Calculated properties

Task: estimate the r2SCAN meta-GGA result for Si substituting for B in calcite-type GaBO3 (space group R-3c) (1 in 8).
Answer: ΔE_sub 3.26 eV